compound & system & functional & remark & result \\
\hline
Mn diffusion along the coincidence interface of Cu(001) with TiN(001) & matched at 13:9 surface cells, rotated by 33.7°, TiN strained by 1.5% and 1.5% & RPBE & the same calculation in r2SCAN missed its lab check; an idealized interface; may depend on the cell's width & E_a along [110], with any defect formation energy included 1.46 eV; E_a along [-110], with any defect formation energy included 1.46 eV; minimum activation energy over directions, referenced to bulk diffusion -0.19 eV; minimum Q_gb plus segregation energy, relative to lattice diffusion -0.66 eV \\
H diffusion along the coincidence interface of Ir(111) with two sheets of graphene & coincidence lattice of 13:16 surface meshes, azimuthal rotation 13.9°, graphene strained by -0.5% and -0.5% & RPBE+D4 & the same calculation in r2SCAN missed its lab check; an idealized interface & E_a along [-101], with any defect formation energy included 0.09 eV; E_a along [1-21], with any defect formation energy included 0.09 eV; minimum activation energy over directions, referenced to bulk diffusion -0.35 eV; minimum Q_gb plus segregation energy, relative to lattice diffusion -1.68 eV \\
O diffusion in bulk Cu & - & RPBE+D4 & the same calculation in r2SCAN missed its lab check & Q = E_f + E_m (E_f = 0 if no defect must form) 0.58 eV \\
Cl diffusion along the coherent interface of Rh(111) with Ru(0001) & near-coincidence match 1:1, rotated through 0°, Ru layer strained in plane by -0.6% and -0.6% & PBEsol & the same calculation in r2SCAN missed its lab check; an idealized interface & E_a along [-101], with any defect formation energy included 3.08 eV; E_a along [1-21], with any defect formation energy included 3.08 eV; minimum activation energy over directions, referenced to bulk diffusion -0.09 eV; minimum Q_gb plus segregation energy, relative to lattice diffusion -0.19 eV \\
diffusive transport of nitrogen along the Ir(111)/TiN(111) coincidence interface (TiN terminated by Ti) & 16:13 surface unit cells, twist angle 13.9°, in-plane strain in TiN of 0.8% and 0.8% & PBEsol & the same calculation in r2SCAN missed its lab check; an idealized interface & E_a along [-101], with any defect formation energy included 2.19 eV; E_a along [1-21], with any defect formation energy included 2.19 eV; minimum activation energy over directions, referenced to bulk diffusion 0.08 eV; minimum Q_gb plus segregation energy, relative to lattice diffusion -2.73 eV \\
Cl diffusion in bulk Ru & - & RPBE & the same calculation in r2SCAN missed its lab check & Q = E_f + E_m (E_f = 0 if no defect must form) 3.82 eV \\
N diffusion along the coincidence interface of Ru(0001) with TiN(001) & 16:11 surface unit cells, twist angle 4.3°, in-plane strain in TiN of 3.1% and -0.2% & r2SCAN & this method missed its lab check; an idealized interface & E_a along [2-1-10], with any defect formation energy included 1.47 eV; E_a along [01-10], with any defect formation energy included 1.47 eV; minimum activation energy over directions, referenced to bulk diffusion 0.46 eV; minimum Q_gb plus segregation energy, relative to lattice diffusion -0.85 eV \\
S diffusion along the coincidence interface of Ir(111) with N-terminated wurtzite AlN(000-1) & 4:3 surface unit cells, twist angle 30°, in-plane strain in AlN of 1% and 1% & r2SCAN & this method missed its lab check; an idealized interface & E_a along [-101], with any defect formation energy included 1.42 eV; E_a along [1-21], with any defect formation energy included 1.42 eV; minimum activation energy over directions, referenced to bulk diffusion -1.30 eV; minimum Q_gb plus segregation energy, relative to lattice diffusion -3.73 eV \\
S interface diffusion at the Rh(111) ∥ α-quartz SiO2(0001) CSL interface (O-terminated) & 13:4 surface unit cells, twist angle 13.9°, in-plane strain in SiO2 of -1.5% and -1.5% & r2SCAN & this method missed its lab check; an idealized interface & E_a along [-101], with any defect formation energy included 1.63 eV; E_a along [1-21], with any defect formation energy included 1.63 eV; minimum activation energy over directions, referenced to bulk diffusion -0.55 eV; minimum Q_gb plus segregation energy, relative to lattice diffusion -2.50 eV \\
Ti diffusion along the Σ9 (114)[1-10] symmetric tilt grain boundary in bcc Mo & - & r2SCAN & this method missed its lab check & E_a along [1-10], with any defect formation energy included 2.70 eV; E_a along [22-1], with any defect formation energy included 3.06 eV; minimum activation energy over directions, referenced to bulk diffusion -1.86 eV; minimum Q_gb plus segregation energy, relative to lattice diffusion -2.12 eV \\
O diffusion along the coincidence interface of Mo(110) with N-terminated wurtzite AlN(000-1) & 6:5 surface unit cells, twist angle 19.5°, in-plane strain in AlN of 1.4% and -0.6% & r2SCAN & this method missed its lab check; an idealized interface & E_a along [-111], with any defect formation energy included 2.15 eV; E_a along [1-12], with any defect formation energy included 2.15 eV \\
C diffusion along the Σ5 (210)[001] symmetric tilt grain boundary in bcc W & - & r2SCAN & this method missed its lab check; may depend on the cell's width & E_a along [001], with any defect formation energy included 1.13 eV; minimum activation energy over directions, referenced to bulk diffusion -0.48 eV; minimum Q_gb plus segregation energy, relative to lattice diffusion -3.35 eV \\
P diffusion along the coincidence interface of Rh(111) with β-Si3N4(0001) & matched at 25:3 surface cells, rotated by 30°, Si3N4 strained by 2% and 2% & r2SCAN & this method missed its lab check; an idealized interface & E_a along [-101], with any defect formation energy included 2.06 eV; E_a along [1-21], with any defect formation energy included 2.06 eV; minimum activation energy over directions, referenced to bulk diffusion -0.01 eV; minimum Q_gb plus segregation energy, relative to lattice diffusion -1.89 eV \\
In diffusion along the coincidence interface of Rh(111) with Al-terminated α-Al2O3(0001) & 3:1 surface unit cells, twist angle 30°, in-plane strain in Al2O3 of -2.2% and -2.2% & PBEsol & the same calculation in r2SCAN missed its lab check; an idealized interface; the cell's two interfaces act on each other across the thin layer & E_a along [-101], with any defect formation energy included 1.90 eV; E_a along [1-21], with any defect formation energy included 1.90 eV; minimum activation energy over directions, referenced to bulk diffusion -1.87 eV; minimum Q_gb plus segregation energy, relative to lattice diffusion -2.20 eV \\
diffusion of W along the Σ9 (221)[1-10] symmetric tilt grain boundary of fcc Ir & - & RPBE & the same calculation in r2SCAN missed its lab check & E_a along [1-10], with any defect formation energy included 3.19 eV; E_a along [11-4], with any defect formation energy included 3.28 eV; minimum activation energy over directions, referenced to bulk diffusion -1.39 eV; minimum Q_gb plus segregation energy, relative to lattice diffusion -1.58 eV \\
diffusive transport of copper along the Al(111)/TiN(111) coincidence interface (TiN terminated by N) & 13:12 surface unit cells, twist angle 16.1°, in-plane strain in TiN of -1.7% and -1.7% & PBEsol & the same calculation in r2SCAN missed its lab check; an idealized interface; the clean interface may be only metastable & E_a along [-101], with any defect formation energy included 1.15 eV; E_a along [1-21], with any defect formation energy included 1.15 eV; minimum activation energy over directions, referenced to bulk diffusion -0.19 eV; minimum Q_gb plus segregation energy, relative to lattice diffusion -0.46 eV \\
Mg diffusion along the coincidence interface of Rh(111) with N-terminated TiN(111) & matched at 16:13 surface cells, rotated by 13.9°, TiN strained by -0.4% and -0.4% & RPBE & the same calculation in r2SCAN missed its lab check; an idealized interface & E_a along [-101], with any defect formation energy included 2.03 eV; E_a along [1-21], with any defect formation energy included 2.03 eV; minimum activation energy over directions, referenced to bulk diffusion -1.28 eV; minimum Q_gb plus segregation energy, relative to lattice diffusion -2.33 eV \\
diffusion of Ca along the Σ11 (113)[1-10] symmetric tilt GB in fcc Rh & - & RPBE & the same calculation in r2SCAN missed its lab check & E_a along [1-10], with any defect formation energy included 2.44 eV; E_a along [33-2], with any defect formation energy included 2.89 eV; minimum activation energy over directions, referenced to bulk diffusion -0.47 eV; minimum Q_gb plus segregation energy, relative to lattice diffusion -1.14 eV \\
Zr diffusion along the Σ5 (210)[001] symmetric tilt grain boundary in fcc Al & - & PBEsol & the same calculation in r2SCAN missed its lab check & E_a along [001], with any defect formation energy included 1.29 eV; E_a along [1-20], with any defect formation energy included 1.54 eV \\